First-principles data

[PBEsol on HSE06 geometries] monoclinic HfO2, pair made of a missing O atom and Hf-site Sc (V_O–Sc_Hf), charge +2, spin 1/2, on the O site with 3 Hf at a mean 2.08 Å, about C1 symmetry, nucleus: Sc with 6 O at 2.04 to 2.17 Å, part of the defect, 2.17 Å from the atom with the most spin (remark: transition-metal guests' couplings missed their lab check): isotropic ⁴⁵Sc hyperfine coupling a = -9.41 MHz, axial ⁴⁵Sc hyperfine coupling b (A∥ = a + 2b) = 1.21 MHz
[PBEsol on HSE06 geometries] 4H-SiC in P63mc, F on C's site next to Sc on Si's site, 4H polytype, charge +1, spin 1/2, on the hexagonal site of C and the quasi-cubic site of Si, about Cs symmetry, nucleus: Sc with 4 C at 2.08 to 2.94 Å and 1 F at 2.12 Å, part of the defect, 3.0 Å from the atom with the most spin (remark: transition-metal guests' couplings missed their lab check): isotropic ⁴⁵Sc hyperfine coupling a = 50.2 MHz, axial ⁴⁵Sc hyperfine coupling b (A∥ = a + 2b) = 11.1 MHz